Computed values

## single Co adatom on β-Si3N4(10-10) with 4.5 NH2 and 4.5 NH per nm², without surface reaction
HSE06+D3(BJ)//r2SCAN+rVV10 results
remark: the same calculation in r2SCAN+rVV10 missed its lab check; may include a change of the surface itself
binding energy relative to the free atom (positive = bound): 1.07 eV